Calculated properties

| crystal | space group | system | theory | result |
|---|---|---|---|---|
| CuCr2S4 | I41/amd | +1% biaxial strain in the (001) plane | SevenNet-0 (machine-learned potential) | E_strain 1.368 meV/atom; average in-plane stress (tensile positive) 1.276 GPa |
| Cu5Zn4In | P4/mmm | +1.6% uniaxial strain along [110] | MACE-MPA-0 (machine-learned potential) | E_strain 1.071 meV/atom; uniaxial stress (tension positive) 1.550 GPa |
| cubic V6RhGa | No. 200 | under biaxial strain of -1.5% in the (110) plane | PET-OMAD-S (machine-learned potential) | E_strain 5.472 meV/atom; average in-plane stress (tensile positive) -4.577 GPa |
| Mo2As3 | C2/m | +1% uniaxial strain along [001] | CHGNet 0.3.0 (machine-learned potential) | E_strain 0.362 meV/atom; uniaxial stress (tension positive) 0.645 GPa |
| polar orthorhombic zirconia | - | under biaxial strain of +3% in the (010) plane | PET-MAD-S 1.6 (machine-learned potential) | E_strain 20.34 meV/atom; average in-plane stress (tensile positive) 8.520 GPa |
| monoclinic HfTaTi2O8 | No. 12 | under biaxial strain of +1.5% in the (001) plane | CHGNet 0.3.0 (machine-learned potential) | E_strain 3.177 meV/atom; average in-plane stress (tensile positive) 2.946 GPa |
| orthorhombic Nb4Al | No. 69 | ε = +1.5% along [001], all other strain components zero | PET-OMAD-S (machine-learned potential) | E_strain 2.383 meV/atom; uniaxial stress (tension positive) 2.908 GPa |
| monoclinic Ba4RhP | No. 12 | under biaxial strain of -0.8% in the (001) plane | MACE-MPA-0 (machine-learned potential) | E_strain 0.315 meV/atom; average in-plane stress (tensile positive) -0.131 GPa |
| trigonal W4Se5Te3 | No. 156 | under biaxial strain of -1% in the (0001) plane | r2SCAN+D3(BJ) | E_strain 3.006 meV/atom; average in-plane stress (tensile positive) -2.146 GPa |
| monoclinic Ba2SrWO6 | No. 12 | under biaxial strain of +0.75% in the (010) plane | r2SCAN | E_strain 0.946 meV/atom; average in-plane stress (tensile positive) 1.478 GPa |
| tetragonal Sr3Ge2O7 | No. 139 | +3% [110] uniaxial strain | MACE-MPA-0 (machine-learned potential) | E_strain 7.808 meV/atom; uniaxial stress (tension positive) 6.423 GPa |
| tetragonal Pb2SeS | No. 123 | under +4.5% shear between [001] and [110] | r2SCAN+rVV10 | E_strain 3.241 meV/atom; τ_shear 0.837 GPa |